Calculated properties

We ran r2SCAN+rVV10 on S substituting for P (6-fold site) in TiCo6P4 (space group P-6m2) (1 in 12) and found that its near-Fermi-level density of states (DOS, window half-width ≈ 0.4 eV) is 0.779 states/eV per atom. When the Zn_Al defect (next to 3 Ir, 2 Ni and 3 Rh) in trigonal Al3IrNiRh (space group P3m1, #156) (substitution level 1/18) is calculated with mBEEF, the near-Fermi-level density of states (DOS, window half-width ≈ 0.4 eV) is 0.481 states/eV per atom. We ran r2SCAN+rVV10 on a neutral Rh vacancy in La3Rh2Pt7 (space group C2/m) (36-atom cell) and found that its near-Fermi-level density of states (DOS, window half-width ≈ 0.4 eV) is 0.671 states/eV per atom. When C16 Al2Cu is calculated with DFT (LDA), the near-Fermi-level density of states (DOS, window half-width ≈ 0.4 eV) is 0.340 states/eV per atom. When rhombohedral Al7Ti6 (space group R-3m, #166) is calculated with DFT-PBEsol, the near-Fermi-level density of states (DOS, window half-width ≈ 0.4 eV) is 0.651 states/eV per atom. When In substituting for Ga in YCoGa (space group P31m) (1 in 9) is calculated with BEEF-vdW (remark: doubtful: the cells may differ in a second way, such as a distortion that only some of them made, so their differences needn't come from the stated change), the near-Fermi-level density of states (DOS, window half-width ≈ 0.4 eV) is 0.829 states/eV per atom. We ran WC on the neutral V_Sc defect (site 1 of 3) in hexagonal P3Sc7 (space group P63mc, #186) (40-atom simulation cell) and found that its near-Fermi-level density of states (DOS, window half-width ≈ 0.4 eV) is 1.046 states/eV per atom. We ran DFT (LDA) on the neutral C_i defect in tetragonal AgMnZn (space group P4/nmm, #129) (24-atom simulation cell) and found that its near-Fermi-level density of states (DOS, window half-width ≈ 0.4 eV) is 0.572 states/eV per atom, its spin polarization near the Fermi level is -19.33 %, its total spin magnetic moment of the cell is 22.41 μ_B and its max. atomic spin moment ms is 3.238 μ_B. When monoclinic Al2Ga3Sr3 (space group P21/m, #11) is calculated with r2SCAN+SOC, the near-Fermi-level density of states (DOS, window half-width ≈ 0.4 eV) is 0.334 states/eV per atom. We ran rVV10 on the Cr_Mo defect (3-fold site) in trigonal MoS3TeV (space group P3m1, #156) (substitution level 1/6) and found that its near-Fermi-level density of states (DOS, window half-width ≈ 0.4 eV) is 0.348 states/eV per atom, its spin polarization near the Fermi level is -32.36 %, its total spin magnetic moment of the cell is 4.899 μ_B and its max. atomic spin moment ms is 0.798 μ_B. We ran DFT (LDA) on a neutral Pd-on-Sn antisite in Pd4NiCuSn2 (space group Pmmm) (32-atom cell) (remark: doubtful: the average over energy may be far from the value at the Fermi level itself, and can even change the other way) and found that its near-Fermi-level density of states (DOS, window half-width ≈ 0.4 eV) is 0.511 states/eV per atom. We ran hybrid DFT (HSE06) on the Cu_Rh defect (site 1 of 4) in tetragonal Mg2Rh9Zn (space group P4/mmm, #123) (substitution level 1/36) and found that its near-Fermi-level density of states (DOS, window half-width ≈ 0.4 eV) is 0.650 states/eV per atom.